r2SCAN meta-GGA gives monoclinic Co₆FeGa₃ (P2₁/m) ([100] axis strained uniaxially by +3%) a magnetization M of 1.13 Bohr magnetons per atom.